First-principles data

Ti_Al at the metastable Σ5 (310)[001] STGB in θ-CuAl<sub>2</sub>, substituting for Al 2.3 Å from the boundary plane, one solute atom per 0.91 nm² by r2SCAN meta-GGA (remark: not checked against measurements) -> E<sub>seg</sub> relative to a substitutional site in bulk CuAl<sub>2</sub> (negative if bound) -0.79 eV